According to r2SCAN+rVV10, a gain peak (mostly the O-H stretch of weakly hydrogen-bonded OH bonded to Si; the lower in wavenumber of 2 such) in the infrared difference spectrum (after less before, reacting groups only, field normal to the surface, 20 cm-1 line width) of the step O-SiMe3* + [AlMe2(OiPr)]2 → O-Al2Me3(OiPr)2* + SiMe4 (earlier: SiMe3(NMe2) binds at O-H and loses NMe2 as HNMe2) on SiO₂(101) (α-cristobalite, 4.9 single silanols/nm²) (1.6 nm² cell) (remark: not checked against measurements; the product may have lower forms) has an increase in infrared intensity per cell (equivalent single line of the same height) of 73 km/mol.